BiSbTe3 (space group P2/m, monoclinic), Ba substitutional on Bi (Ba_Bi), chemically ordered alloy / DFT-HSE06 (remark: this method missed its lab check) / highest stable charge: 0.00 e / lowest stable charge: -1 e
Ta(CH3)3Cl2(ads) → Ta(CH2)(CH3)2Cl2(ads) + H(ads) on TaSi2(10-12) (Si termination, Ta precoverage 17.7 nm⁻²), surface cell area 1.53 nm² / harmonic transition-state theory on optB88-vdW//rev-vdW-DF2 (remark: the same calculation in rev-vdW-DF2 missed its lab check on clean surfaces' barriers; the layer has a lower arrangement that the search missed; may be too fast, as any rise to the separated fragments isn't counted) / log10 of the reaction probability per collision from the gas (300 °C): 0.0
a 5-atom In cluster on W(110), with half a layer of O in threefold hollows (2×1), lowest heaped or upright form / r2SCAN+rVV10 / shortest In-In distance within the cluster: 3.12 Å / shortest distance to a surface O atom: 2.43 Å / net Bader charge on the cluster: 1.51 e / net Hirshfeld spin moment on the cluster: 0.0 μB / adhesion energy against the free cluster frozen in this shape (positive if bound): 7.57 eV
amorphous oxide of In and Ga in the atomic ratio 1:1, O atom (bonded to 2 In and 1 Ga; 3.03 Å from the defect) at interstitial H (charge -1; as H on metal; nearest metals In at 1.8 Å, In at 2.1 Å, In at 3.1 Å, Ga at 3.3 Å and Ga at 3.3 Å) / HSE06 on r2SCAN geometries (remark: such values missed their lab check; a learned potential made the glass; usually not the lowest form at this charge; includes a lasting rearrangement of the glass) / quadrupole coupling C_Q of ¹⁷O: 5.18 MHz
amorphous indium gallium zinc oxide (In:Ga:Zn = 3:1:1 in atomic ratio) with interstitial oxygen, averaged over sites / HISS + transition-state theory with r2SCAN prefactors (remark: a learned potential made the glass; not checked against measurements; it may sooner change its charge at most sites; a lower hop is often missed) / log10 of the lowest-barrier hop's rate per second (charge -2, the spare oxide ion moves on, at 100 °C): 0.1 / log10 of the lowest-barrier hop's rate per second (charge -2, the spare oxide ion moves on, at 250 °C): 3.8 / log10 of the lowest-barrier hop's rate per second (charge -2, the spare oxide ion moves on, at 400 °C): 5.8
amorphous oxide with a metal composition of In:Ga:Zn = 2:3:1, O atom (bonded to 1 In and 2 Ga; 3.22 Å from the defect) at an O vacancy (charge 0; the missing O was bonded to 2 Ga and 1 Zn; nearest metals Ga at 0.9 Å, Ga at 2.0 Å, Zn at 2.2 Å, Zn at 2.9 Å and Ga at 3.2 Å) / HSE06 on r2SCAN geometries (remark: such values missed their lab check; a learned potential made the glass; includes a lasting rearrangement of the glass) / quadrupole coupling C_Q of ¹⁷O: 5.48 MHz
aqueous conversion of [Ce(H3SiO4)2(H2O)6]²⁺ (dodecahedral, singlet, ligand bound by 2 O, protonated at O ×6) to [Ce(H3SiO4)2(H2O)5]²⁺ (capped octahedral, singlet, ligand bound by 2 O, protonated at O ×6), balanced by liquid water; ligand, in any protonation state: silicate / ωB97M-V/SMD//B3LYP-D4 with no outer waters (remark: not checked against measurements) / standard Gibbs energy change at 25 °C: 19.6 kJ/mol
In on Si's site with added H near the interface of SiO2 on Si0.75Ge0.25(001) strained to Si, 3.5 Å into the Si0.75Ge0.25 from interface 1 / HISS (remark: one site in one model; shallow levels aren't counted) / stable charge across the gap of Si0.75Ge0.25: 0.00 e
α-cristobalite SiO2(101) with 4.9 single silanols per nm², band of the C-C stretch of CH3 bonded to C (the lower in wavenumber of 2 such; 3 modes per cell) at the reacting site after the step O-H* + Hf(OiPr)4 → O-Hf(OiPr)3* + iPrOH, 1.6 nm² cell / rev-vdW-DF2 (remark: not checked against measurements; the product may have lower forms) / infrared intensity (per cell, field normal to the surface): 46 km/mol
Zn segregated at the Σ3 (112)[1-10] symmetric tilt grain boundary in fcc Rh, solute in its most stable interstitial site, area per solute 0.71 nm² / DFT-r2SCAN (remark: this method missed its lab check) / segregation energy from a substitutional site in bulk Rh (negative if bound): 1.80 eV
SiH3Cl adsorbed at the bare (-111) face of monoclinic ZrO2, molecular adsorption, coverage 0.75 nm⁻² / r2SCAN+rVV10 (remark: at best metastable, as a reacted form is lower in r2SCAN+rVV10) / net Bader charge on the adsorbate: 0.10 e / vacuum level shift on adsorption: 0.36 eV
amorphous oxide with a metal composition of In:Ga:Zn = 2:1:3, Zn atom (with a share of the trapped electrons; neighbours O at 1.92, 2.02 and 2.05 Å; nearest metal In at 2.55 Å; 6.4 Å from the defect) at an O vacancy holding one H (charge -1; as H on metal; the missing O was bonded to 3 In and 1 Zn; nearest metals In at 2.0 Å, Zn at 2.4 Å, In at 2.4 Å, In at 2.5 Å and Zn at 2.9 Å) / HSE06 on r2SCAN geometries (remark: such values missed their lab check; a learned potential made the glass; metals trap two of the electrons, and in HSE06 such forms are almost never as stable as charge +1; includes a lasting rearrangement of the glass; the sign means little, as η is near 1) / quadrupole coupling C_Q of ⁶⁷Zn: -20.6 MHz / field-gradient asymmetry η: 0.98